First-principles data

formula, method, remark, "ΔE_ads at the bottom of the step, from the free atom (negative for exothermic adsorption) [eV]"
isolated Al adatom at the B-type step (triangular microfacet) on Ru(0001), RPBE, the same calculation in r2SCAN+rVV10 missed its lab check on metal adatoms, -4.389
stepped Ag(100) surface with a single Ir adatom at a close-packed step, PBEsol, "the same calculation in r2SCAN+rVV10 missed its lab check on metal adatoms; the adatom is metastable, as it's lower once it enters or rearranges the surface", -5.222